Compound  Case  Theory  Remark  Result
the gas-phase protolysis SiHCl3 + (CH3)2NNH2 → SiHCl2NHN(CH3)2 + HCl  -  PW6B95-D3(BJ)//ωB97X-D3(BJ)  the same calculation in ωB97M-V missed its lab check on activation energies  298 K activation enthalpy for the singlet channel measured from the separated-reactant asymptote 49.2 kJ mol⁻¹
one Cd atom on a free-standing h-BN monolayer with a four-atom vacancy (one B atom plus its three nearest neighbors removed)  at the transition state for passing through  r2SCAN+rVV10  -  out-of-plane distance from the centre plane of the sheet 0.00 Å; Bader effective charge of Cd, positive for electron loss 0.25 e; Hirshfeld spin moment of Cd 0.00 μ_B; net spin magnetization 0 μ_B; closest Cd–B distance 2.42 Å; distortion energy of the sheet 0.84 eV
conversion of adsorbed CoCl2 and adsorbed SiCl3 into adsorbed CoCl and adsorbed SiCl4 on Co/Si-terminated CoSi(100)  -  optB88-vdW//rev-vdW-DF2  this method puts whole depositions too far uphill  reaction energy with each species adsorbed separately 1.63 eV
gaseous SnMe3(SiMe3)  name: trimethyl(trimethylsilyl)tin  ωB97X-D3(BJ)  -  ZPE correction 5.996 eV